Computed values

NbRu6Ta2Ti3 in P4mm, V_Ti^× defect (site 1 of 3), supercell size: 24 atoms by HSE06 -> electronic DOS in a window of about ±0.4 eV centered on the Fermi energy 0.334 states/eV per atom
Bi2PY3 in P-3m1, V_Y^× defect (next to 3 Bi and 3 P), supercell size: 24 atoms by r2SCAN -> electronic DOS in a window of about ±0.4 eV centered on the Fermi energy 0.334 states/eV per atom
InO2Sc3 in Pmmn, Ge_In defect, 1 out of 4 by MGGAC -> electronic DOS in a window of about ±0.4 eV centered on the Fermi energy 0.326 states/eV per atom
AlB2-type TaB2 in P6/mmm, Y substituting for Ta, 12.5% Y by HISS -> electronic DOS in a window of about ±0.4 eV centered on the Fermi energy 0.249 states/eV per atom
AlAsGaN in Pmn2_1, Sn_Al defect, 1 out of 8 by WC -> electronic DOS in a window of about ±0.4 eV centered on the Fermi energy 0.120 states/eV per atom
FeZn13 in C2/m by r²SCAN+rVV10 -> electronic DOS in a window of about ±0.4 eV centered on the Fermi energy 0.270 states/eV per atom
ordered V2NbMo0.5W0.5Te8 in Amm2 by HSE06 (remark: doubtful: the cells may be in different spin or electronic states, so their differences needn't come from the stated change) -> electronic DOS in a window of about ±0.4 eV centered on the Fermi energy 0.289 states/eV per atom, spin polarisation near the Fermi level 23.46 %, maximum local spin moment 1.678 μ_B
ScHf4N4 in I4/m, neutral Sc vacancy, 36-atom cell by PBEsol -> electronic DOS in a window of about ±0.4 eV centered on the Fermi energy 0.308 states/eV per atom
Nb2Mo2O9N in P1, middle pair by HSE06 -> electronic DOS in a window of about ±0.4 eV centered on the Fermi energy 0.135 states/eV per atom
Ge2Sn in Pmm2, F_i^× defect, supercell size: 24 atoms by LDA -> electronic DOS in a window of about ±0.4 eV centered on the Fermi energy 0.130 states/eV per atom
CIn2NV4 in P-3m1, O_N defect, 1 out of 4 by HSE06 (remark: doubtful: the cells may differ in a second way, such as a distortion that only some of them made, so their differences needn't come from the stated change) -> electronic DOS in a window of about ±0.4 eV centered on the Fermi energy 0.430 states/eV per atom
GaSc2Se6Y3 in Cm by MS0 -> electronic DOS in a window of about ±0.4 eV centered on the Fermi energy 0.460 states/eV per atom
AgBa8Rh3 in R-3m, V_Ba^× defect (next to 3 Rh), supercell size: 24 atoms by PBEsol -> electronic DOS in a window of about ±0.4 eV centered on the Fermi energy 0.683 states/eV per atom
AgCd2GaO4 in I-42m, Cl substituting for O, 1 in 16 by r²SCAN+SOC -> electronic DOS in a window of about ±0.4 eV centered on the Fermi energy 0.050 states/eV per atom
In4NP2As in Pmm2, Sb substituting for N, 1 in 4 by r²SCAN+D3(BJ) -> electronic DOS in a window of about ±0.4 eV centered on the Fermi energy 0.069 states/eV per atom
Ca2Pt3RuSi4 in P-4m2, Ca_Si^× defect (site 2 of 3), supercell size: 40 atoms by PBEsol -> electronic DOS in a window of about ±0.4 eV centered on the Fermi energy 0.380 states/eV per atom
MgSc2Au in P4/mmm by SOGGA -> electronic DOS in a window of about ±0.4 eV centered on the Fermi energy 0.745 states/eV per atom
CuLaO3 in R-3c, Sb_Cu defect, 1 out of 8 by LDA -> electronic DOS in a window of about ±0.4 eV centered on the Fermi energy 0.292 states/eV per atom
theta-CuGa2 in P4/mmm, Ni substituting for Cu, 1 in 8 by LDA -> electronic DOS in a window of about ±0.4 eV centered on the Fermi energy 0.276 states/eV per atom
AuC2SnZr4 in P-6m2, Pt_Au defect, 1 out of 4 by r²SCAN+SOC -> electronic DOS in a window of about ±0.4 eV centered on the Fermi energy 0.483 states/eV per atom
CS3Te3Y8 in R-3m, H_i^× defect, supercell size: 30 atoms by r2SCAN -> electronic DOS in a window of about ±0.4 eV centered on the Fermi energy 0.376 states/eV per atom
Mo6NbTa5 in Immm, Nb_Ta^× defect (site 2 of 3), supercell size: 24 atoms by r2SCAN -> electronic DOS in a window of about ±0.4 eV centered on the Fermi energy 0.731 states/eV per atom
CdSn4Te5 in I4/mmm by PBEsol -> electronic DOS in a window of about ±0.4 eV centered on the Fermi energy 0.175 states/eV per atom
FeCoPt2Ni3 in P2/m by HSE06 -> electronic DOS in a window of about ±0.4 eV centered on the Fermi energy 0.351 states/eV per atom, spin polarisation near the Fermi level -28.58 %, maximum local spin moment 3.430 μ_B